Simulation summary

[r2SCAN+rVV10] Co₂MnSi(110) (Fm-3m) on Mg₂GeO₄(110) (Fd-3m): minimum distance across the interface d_min = 1.84 Å, interfacial dipole shift = -0.782 eV
[r2SCAN+rVV10] LaOCl(001) (P4/nmm) on GeTe(11-20) (R3m): ideal work of separation (W_sep) = 0.209 J m-2, minimum distance across the interface d_min = 3.31 Å, interfacial dipole shift = -0.0210 eV